DFT results

Within optB88-vdW//rev-vdW-DF2, the reaction Ru(C2H5)Cp(CO)2* + O* → Ru(C2H5)Cp(CO)* + CO2* on Ru(0001) precovered with 5.0 O per nm² (surface cell area 1.59 nm²) (remark: the same calculation in rev-vdW-DF2 missed its lab check on clean surfaces' barriers; the barrier may be too low, as DFT didn't follow the whole path; DFT didn't follow the whole path) is found to have a reaction barrier referenced to the separately adsorbed reactants of 1.45 eV.